Computed values

Task: estimate the r2SCAN result for La2Pt2In [P4/mbm].
Answer: shear modulus 31 GPa and Young's modulus 83 GPa

Q: What does r2SCAN give for ThAu₂ [P6/mmm]?
A: The shear modulus is 34 GPa and the Young's modulus is 93 GPa.